Calculated properties

- W(110) (clean surface), reaction SiH2I2 → SiH2I* + I* at a full inhibitor layer of butanethiol (bound by BuSH → C4H9S* + ½ H2; 6.1 per nm²), less one molecule per cell,, A = 1.48 nm², P = 10 Pa: transition-state theory on r2SCAN+rVV10 (remark: not checked against measurements; from a constrained structure, not a true saddle; the inhibitors move aside, over an unknown barrier; the reference layer relaxed to a lower form; the top may be a constrained point on the way into the layer; with estimated vibrations) log₁₀ of the Arrhenius prefactor for the surface reaction starting from the adsorbed state, in s⁻¹, at 400 °C 12.2, base-10 logarithm of the unimolecular rate constant from the adsorbed state in s⁻¹ at 400 °C 9.1
- OH-terminated amorphous HfO2 (6.7 OH nm⁻²), reaction [C6H6N]* + HfCl4 → Cl* + [C6H6N]HfCl3 at a full inhibitor layer of aniline (bound by aniline + OH* → C6H6N* + H2O; 4.2 per nm²), less one molecule per cell,, A = 1.19 nm², P = 10 Pa: transition-state theory on ωB97M-V//r2SCAN+rVV10 (remark: not checked against measurements; from a constrained structure, not a true saddle; one patch of a glass that a learned potential made; the products lie above the transition state; with estimated vibrations) log10 of the net rate per site in s⁻¹ at 150 °C, ignoring competing reactions 3.3, log10 of the net rate per site in s⁻¹ at 250 °C, ignoring competing reactions 2.7, log10 of the net rate per site in s⁻¹ at 350 °C, ignoring competing reactions 2.1
- bare TiN(100) surface, Mo(CO)6 adsorbed on a full inhibitor layer of acetylacetone (enol) (bound by Hacac → C5H7O2* + ½ H2; 3.4 per nm²), surface cell area 1.78 nm²: rev-vdW-DF2//r2SCAN+rVV10 (remark: not checked against measurements; its electronic state is in doubt) energy of molecular adsorption, with negative values meaning bound -0.32 eV
- Cu(111) (clean surface), reaction Hf(NMe2)4 → C8H23HfN4* + H* (by C-H scission; Hf(NMe2)4 = tetrakis(dimethylamido)hafnium) at a full inhibitor layer of octylphosphonic acid (bound by OctPO3H2 → PC8H18O3* + ½ H2; 5.4 per nm²), less one molecule per cell,, surface cell area 1.48 nm²: rev-vdW-DF2//r2SCAN+rVV10 (remark: not checked against measurements; from a constrained structure, not a true saddle; the inhibitors move aside, over an unknown barrier; the reference layer relaxed to a lower form) transition-state energy relative to the separated reactants 4.64 eV, transition-state energy relative to the adsorbed state 5.08 eV
- Ru(0001) (clean surface), reaction SiH2(NEt2)2 → SiH(NEt2)2* + H* (SiH2(NEt2)2 = bis(diethylamino)silane) at a full inhibitor layer of butanethiol (bound by BuSH → C4H9S* + ½ H2; 5.7 per nm²), A = 1.57 nm², P = 10 Pa: transition-state theory on r2SCAN+rVV10 (remark: not checked against measurements; a surface atom is drawn up, over an unknown barrier; from a constrained structure, not a true saddle; the inhibitors move aside, over an unknown barrier; with estimated vibrations) log₁₀ of the Arrhenius prefactor for the surface reaction starting from the adsorbed state, in s⁻¹, at 250 °C 11.4, base-10 logarithm of the unimolecular rate constant from the adsorbed state in s⁻¹ at 250 °C -45.2
- α-cristobalite SiO2(101) surface with a single-silanol density of 4.9 nm⁻², reaction O-H* + Hf(MeCp)2Me(OMe) → O-Hf(MeCp)2(OMe)* + CH4 (Hf(MeCp)2Me(OMe) = methoxo(methyl)bis(methylcyclopentadienyl)hafnium), surface cell area 1.63 nm²: r2SCAN+rVV10 lower bound on the saddle-point imaginary frequency 335 1/cm